Simulation summary

crystal	case	theory	remark	result
reactant complex of the gas-phase ligand exchange Rh(EtCp)(CO)2 + AlCl3 → RhCl(CO)2 + Al(EtCp)Cl2	singlet	r2SCAN-D4//ωB97X-D3(BJ)	not checked against measurements	ΔH(298 K) relative to separated reactants -108.5 kJ/mol
amorphous InGaZnO_x (In/Ga/Zn molar ratio 1/1/2)	O atom (bonded to 1 Ga and 3 Zn; 2.88 Å from the defect) at an O vacancy with one H 2.2 Å away (charge -1; as H on metal; the missing O was bonded to 2 Ga and 1 Zn; the metals nearest to the vacant site are Ga at 1.6 Å, Zn at 1.7 Å, Ga at 2.7 Å, Zn at 3.1 Å and Zn at 3.2 Å)	LAK on r2SCAN geometries	such values missed their lab check; a learned potential made the glass; metals trap two of the electrons, and in HSE06 such forms are almost never as stable as charge +1; includes a lasting rearrangement of the glass	¹⁷O C_Q -2.87 MHz
gaseous TiCl4(py)	name: tetrachloro(pyridine)titanium	ωB97X-D3(BJ)	-	charge on the Ti atom from Hirshfeld population analysis (HPA) 0.38 e; Hirshfeld net atomic charge on each chlorine -0.16 e; Hirshfeld charge of the py ligand 0.24 e
tetragonal (P42/nmc) Hf0.75Zr0.25O2 with Mg on 3.12% of the cation sites and compensating vacancies on 1.56% of the O sites	stress-free, one quasi-random Hf23Zr8MgO63 cell	r2SCAN+rVV10	not checked against measurements	mean high-frequency relative permittivity 4.79